Task: estimate the HSE06 result for F on O's site next to N on O's site in monoclinic ZrO2 [P21/c] (in its lowest form at each charge) (remark: the pair may not be bound; the supercell may bias an open shell's anisotropy; not checked against measurements).
Answer: strain derivative of the defect formation energy, dE_f/dε, for biaxial tension in the (001) plane, q = +3, EF at the VBM 10 meV/% and formation energy strain slope, uniaxial tension ∥ [100], q = +3, EF − E_VBM = 0 36 meV/%

Task: estimate the DD-r2SCAN result for Ir on Si's site in β-Si3N4 [P63/m] (in its lowest form at each charge) (remark: the supercell may bias an open shell's anisotropy; not checked against measurements).
Answer: biaxial strain coefficient of the formation energy, (001) plane, tensile strain positive, charge state q = 0 -160 meV/%, minimum ∂E_form/∂ε over orientations, uniaxial tension along [100] with lateral relaxation, charge state 0 -187 meV/% and dE_f/dε for uniaxial stress ∥ [100] (ε > 0 in tension, q = 0, max. over orientations) 41 meV/%

Q: What does r2SCAN give for the oxygen–oxygen complex (O_i–O_i) in alpha-aluminum oxide [R-3c] (lowest-energy structure taken separately for each charge) (remark: the supercell may bias an open shell's anisotropy; not checked against measurements)?
A: The strain derivative of the defect formation energy, dE_f/dε, for biaxial tension in the (001) plane, q = +1, EF at the VBM is -471 meV/%, the strain derivative of the defect formation energy for uniaxial stress along [100] (tensile strain positive), charge state +1, EF at the VBM, minimum over defect orientations is -226 meV/% and the maximum strain derivative of the defect formation energy over orientations, uniaxial tension along [100], charge state +1, Fermi level at the VBM is -103 meV/%.

Q: What does HSE06 give for the vacancy–hydrogen complex (V_Sn–H_i) in rutile tin dioxide (lowest-energy structure taken separately for each charge) (remark: the supercell may bias an open shell's anisotropy; not checked against measurements)?
A: The strain derivative of the defect formation energy, dE_f/dε, for biaxial tension in the (001) plane, q = -2, EF at the VBM is -181 meV/%, the strain derivative of the defect formation energy for uniaxial stress along [100] (tensile strain positive), charge state -2, EF at the VBM, minimum over defect orientations is -47 meV/% and the maximum strain derivative of the defect formation energy over orientations, uniaxial tension along [100], charge state -2, Fermi level at the VBM is -28 meV/%.

Q: What does DD-r2SCAN give for a zinc-on-gallium antisite (ZnGa) in monoclinic IGZO [P2/m] (cation-ordered structure, lowest-energy configuration for each charge state) (remark: the supercell may bias an open shell's anisotropy; not checked against measurements)?
A: The strain derivative of the defect formation energy, dE_f/dε, for biaxial tension in the (001) plane, q = +1, EF at the VBM is -22 meV/% and the formation energy strain slope, uniaxial tension ∥ [100], q = +1, EF − E_VBM = 0 is 3 meV/%.

Task: estimate the DD-r2SCAN result for the fluorine–tungsten complex (FO–WHf) in monoclinic HZO [Pc] (ordered alloy, lowest-energy configuration for each charge state) (remark: the supercell may bias an open shell's anisotropy; not checked against measurements).
Answer: strain derivative of the defect formation energy, dE_f/dε, for biaxial tension in the (001) plane, q = -1, EF at the VBM -49 meV/% and formation energy strain slope, uniaxial tension ∥ [100], q = -1, EF − E_VBM = 0 8 meV/%

Q: What does HSEsol give for a zinc-on-gallium substitution (ZnGa) in beta-gallium(III) oxide (lowest-energy structure taken separately for each charge) (remark: the supercell may bias an open shell's anisotropy; not checked against measurements)?
A: The strain derivative of the defect formation energy, dE_f/dε, for biaxial tension in the (001) plane, q = +1, EF at the VBM is -177 meV/% and the formation energy strain slope, uniaxial tension ∥ [100], q = +1, EF − E_VBM = 0 is -99 meV/%.

Task: estimate the r2SCAN result for a vanadium-on-lanthanum substitution in A-type lanthana (lowest-energy structure taken separately for each charge) (remark: the supercell may bias an open shell's anisotropy; not checked against measurements).
Answer: biaxial strain coefficient of the formation energy, (001) plane, tensile strain positive, charge state q = 0 164 meV/% and slope of defect formation energy vs. axial tensile strain, uniaxial stress in the [100] direction, q = 0 31 meV/%

Q: What does HSE06 give for a manganese-on-hafnium substitution (MnHf) in monoclinic hafnia (lowest-energy structure taken separately for each charge) (remark: the supercell may bias an open shell's anisotropy; not checked against measurements)?
A: The biaxial strain coefficient of the formation energy, (001) plane, tensile strain positive, charge state q = 0 is 179 meV/% and the slope of defect formation energy vs. axial tensile strain, uniaxial stress in the [100] direction, q = 0 is 33 meV/%.

Task: estimate the HSE06 result for nitrogen in an interstitial position (N_i) in bixbyite indium(III) oxide [Ia-3] (lowest-energy structure taken separately for each charge) (remark: the supercell may bias an open shell's anisotropy; not checked against measurements).
Answer: minimum dE_f/dε over defect orientations for biaxial tensile strain in the (001) plane, q = +2, EF at the VBM -234 meV/%, maximum dE_f/dε over defect orientations for biaxial tensile strain in the (001) plane, q = +2, EF at the VBM -44 meV/%, strain derivative of the defect formation energy for uniaxial stress along [110] (tensile strain positive), charge state +2, EF at the VBM, minimum over defect orientations -88 meV/% and maximum strain derivative of the defect formation energy over orientations, uniaxial tension along [110], charge state +2, Fermi level at the VBM 13 meV/%

Task: estimate the r2SCAN result for a silver-on-silicon substitution (AgSi) in α-quartz silica (lowest-energy structure taken separately for each charge) (remark: the supercell may bias an open shell's anisotropy; not checked against measurements).
Answer: strain derivative of the defect formation energy, dE_f/dε, for biaxial tension in the (001) plane, q = -2, EF at the VBM -120 meV/%, strain derivative of the defect formation energy for uniaxial stress along [100] (tensile strain positive), charge state -2, EF at the VBM, minimum over defect orientations -62 meV/% and maximum strain derivative of the defect formation energy over orientations, uniaxial tension along [100], charge state -2, Fermi level at the VBM -27 meV/%

Q: What does HSE06 give for a chromium-on-magnesium substitution (CrMg) in magnesium oxide (lowest-energy structure taken separately for each charge) (remark: the supercell may bias an open shell's anisotropy; not checked against measurements)?
A: The minimum dE_f/dε over defect orientations for biaxial tensile strain in the (001) plane, charge state 0 is -79 meV/%, the biaxial strain coefficient of the defect formation energy ((001) plane, tensile positive), highest value over all orientations, charge state 0 is 32 meV/%, the minimum ∂E_form/∂ε over orientations, uniaxial tension along [110] with lateral relaxation, charge state 0 is -38 meV/% and the dE_f/dε for uniaxial stress ∥ [110] (ε > 0 in tension, q = 0, max. over orientations) is 15 meV/%.